C16H20MnN6O8 (space group P-1, triclinic) / r2SCAN+rVV10 / depth of the other spin channel's band edge below the valence band maximum 1.07 eV / opposite-spin conduction band edge above the CBM 0.02 eV
K3Pt2O4 (space group Cmcm) / DFT-r2SCAN / depth of the other spin channel's band edge below the valence band maximum 0.11 eV / opposite-spin conduction band edge above the CBM 2.65 eV
Na3Ba2NpO6 (space group C2/m, monoclinic) / r2SCAN+U / depth of the other spin channel's band edge below the valence band maximum 1.49 eV / opposite-spin conduction band edge above the CBM 0.69 eV
CsAgPu2S4 (space group Cmcm) / r2SCAN+rVV10 / depth of the other spin channel's band edge below the valence band maximum 1.26 eV / opposite-spin conduction band edge above the CBM 0.96 eV
RbNpS2 (space group P6_3/mmc, hexagonal) / r2SCAN+rVV10 / depth of the other spin channel's band edge below the valence band maximum 2.36 eV / opposite-spin conduction band edge above the CBM 0.49 eV
Fe6O7F5 (space group P1, triclinic) / r2SCAN+U / depth of the other spin channel's band edge below the valence band maximum 0.10 eV / opposite-spin conduction band edge above the CBM 1.35 eV
FrEuCl3 (space group P4/mbm, tetragonal) / r2SCAN+rVV10 / depth of the other spin channel's band edge below the valence band maximum 4.67 eV / opposite-spin conduction band edge above the CBM 0.11 eV
Mg30NiVO32 (space group P4/mmm, tetragonal) / r2SCAN+U / depth of the other spin channel's band edge below the valence band maximum 3.02 eV / opposite-spin conduction band edge above the CBM 0.82 eV